Crystal & Space group & System & Functional & Remark & Result \\
\hline
tetragonal AgAuMg2 & No. 123 & - & PET-OMAD-S (machine-learned potential) & - & ΔEf -0.4 eV/atom \\
trigonal La3As2Bi & No. 164 & - & HISS & - & calculated band gap Eg 0.0 eV \\
monoclinic Bi3AlIn2 & No. 8 & - & HSE12s+SOC & - & average DOS within approximately ±0.2 eV of the Fermi level 0.410 states/eV per atom \\
monoclinic ordered SnS0.25Se0.5Te0.25 & No. 10 & in the Pb4SSe2Te lattice & DFT-PBEsol & without LO-TO splitting & ω_max(Γ) 141 cm^-1 \\
Ruddlesden-Popper Ba2ZrO4 & I4/mmm & - & hybrid DFT (HSE06) & - & lowest Γ-point phonon frequency excluding acoustic modes (imaginary reported as negative) 79.08 cm^-1 \\
MgHgZn2S4 & R3m & - & DFT (r2SCAN) & - & lowest Γ-point phonon frequency excluding acoustic modes (imaginary reported as negative) 30.33 cm^-1; isotropic average of the lattice thermal conductivity tensor at 300 K 2.756 W/(m K); lattice thermal conductivity perpendicular to the c axis at 300 K 3.846 W/(m K); orientation-averaged phonon thermal conductivity at 300 K for isotopically pure material 2.850 W/(m K) \\
monoclinic NiK2F2Br2 & No. 12 & - & hybrid DFT (HSE06) & - & volumetric mass density 3.466 g/cm³; ⟨dNN⟩ 2.324 angstrom; cell length a 12.80 angstrom; c lattice constant 7.409 angstrom; interaxial angle β in the conventional cell 120.8 °; Ni-site bond length averaged over the 2 nearest neighbours 1.923 angstrom \\
rhombohedral ordered RhBiSe0.75S0.25 & No. 146 & uniaxially strained by -0.8% along [11-20] & DFT (r2SCAN) & - & E_strained − E_unstrained 0.619 meV per atom; longitudinal stress in uniaxial tension (+) or compression (−) -1.208 GPa \\